Calculated properties

bare Si(100) p(2×2) surface with tilted dimers, C atom (bonded to 2 H, C and S) of intact adsorbed EtSH, areal coverage of 0.85 per square nanometer by HSE06 ΔSCF on r2SCAN+rVV10 geometries (remark: not checked against measurements; at best metastable, as a reacted form is lower; less sure, as electrons probably drifted into a level that the hole pulls down) => core-level C 1s binding-energy shift (relative to C bonded to 2 H, C and S in gaseous EtSH) -0.74 eV
InGaZnO4 in P2/m, F on O's site next to interstitial F, Ga and Zn ordered in rows, charge +1, spin 1/2, on the O site with 2 Ga and 2 Zn at a mean 1.99 Å, about C1 symmetry, nucleus: O with 1 Ga at 1.81 Å and 2 Zn at 2.11 to 2.13 Å, with the most spin by r2SCAN on HSE06 geometries => ¹⁷O quadrupolar coupling constant C_Q -6.05 MHz, site spin magnetisation (Voronoi-cell integration) 0.451 electrons
hydrogen-passivated (2×1) reconstruction of the silicon (001) surface, outside the reaction site, reaction Si2H6(g) → SiH3* + SiH3* (dissociative adsorption; SiH3 goes to the Ge atom and SiH3 to the Si atom) at neighbouring atoms of two dimers in one row (bare Si and bare Ge), 2.36 nm² surface cell by RPBE//r2SCAN+rVV10 (remark: r2SCAN+rVV10 missed its lab check on barriers) => forward reaction barrier from the adsorbed state 0.44 eV, E_TS relative to separated reactants 0.53 eV, reverse barrier height E_b,rev 2.39 eV, max(E_j − E_i) over all states i and later states j of the reaction path 0.53 eV
gaseous SbHBr2, name: dibromohydridoantimony by PBE0-D3(BJ)//ωB97X-D3(BJ) (remark: not checked against measurements) => vertical ionization potential 9.57 eV, adiabatic ionisation energy to the rearranged cation 8.98 eV, E(neutral) − E(anion) with both at the neutral equilibrium geometry 0.59 eV, electron affinity E(optimized neutral) − E(optimized anion) 1.99 eV, vertical detachment energy of the anion 3.52 eV